DFT results

formula; theory; activation barrier from the adsorbed reactant [eV]
the reaction MoCp2* → Mo(cyclo[CCHCHCHCH])(Cp)* + H* on Mo(111); RPBE//rev-vdW-DF2; 0.71